Calculated properties

r2SCAN on r2SCAN+rVV10 geometries predicts that one Ar atom in amorphous WO3 (remark: not checked against measurements; a learned potential made the glass; its cells are open ones, with large voids; in some cells one of the path's saddles is unconfirmed, so the barrier may be too low, or counted from a lower form of the glass, or a lower path may be missing, or the top is approximate, as no saddle converged) has an activation energy for diffusion, from the most stable site to the top of the easiest path through the glass (median of 3 cells) of 0.14 eV.